Computed values

gaseous FeBr(CO)3 (name: bromotricarbonyliron) was studied in binary-encounter-Bethe (BEB) theory on Hartree-Fock orbitals with an ωB97M-V threshold (remark: not checked against measurements; a ground state's spin is unsure), where its electron-impact ionization rate constant (Maxwellian EEDF, T_e = 2 eV) equals 4e-16 m³/s, its electron-impact ionization rate constant (Maxwellian EEDF, T_e = 3 eV) equals 2.9e-15 m³/s and its electron-impact ionization rate constant (Maxwellian EEDF, T_e = 5 eV) equals 1.8e-14 m³/s. Within binary-encounter-Bethe (BEB) theory on G0W0 levels//ωB97X-D3(BJ), gaseous Mo(CO)5(OH2) (name: aquapentacarbonylmolybdenum) (remark: not checked against measurements) is found to have an electron-impact ionization rate constant (Maxwellian EEDF, T_e = 2 eV) of 1.3e-15 m³/s, an electron-impact ionization rate constant (Maxwellian EEDF, T_e = 3 eV) of 7e-15 m³/s, an electron-impact ionization rate constant (Maxwellian EEDF, T_e = 5 eV) of 3.5e-14 m³/s and an electron-impact ionization rate constant (Maxwellian EEDF, T_e = 10 eV) of 1.6e-13 m³/s. Within binary-encounter-Bethe (BEB) theory on Hartree-Fock orbitals with an ωB97M-V threshold, gaseous LaH(NMe2)2 (name: bis(dimethylamido)hydridolanthanum) (remark: not checked against measurements) is found to have an electron-impact ionization rate constant (Maxwellian EEDF, T_e = 2 eV) of 1.2e-15 m³/s, an electron-impact ionization rate constant (Maxwellian EEDF, T_e = 3 eV) of 7.3e-15 m³/s, an electron-impact ionization rate constant (Maxwellian EEDF, T_e = 5 eV) of 3.7e-14 m³/s and an electron-impact ionization rate constant (Maxwellian EEDF, T_e = 10 eV) of 1.7e-13 m³/s. Within binary-encounter-Bethe (BEB) theory on G0W0 levels//ωB97X-D3(BJ), gaseous SiHEt (name: ethylhydridosilicon) (remark: not checked against measurements) is found to have an electron-impact ionization rate constant (Maxwellian EEDF, T_e = 2 eV) of 5.5e-16 m³/s, an electron-impact ionization rate constant (Maxwellian EEDF, T_e = 3 eV) of 3.5e-15 m³/s, an electron-impact ionization rate constant (Maxwellian EEDF, T_e = 5 eV) of 1.9e-14 m³/s and an electron-impact ionization rate constant (Maxwellian EEDF, T_e = 10 eV) of 8.6e-14 m³/s.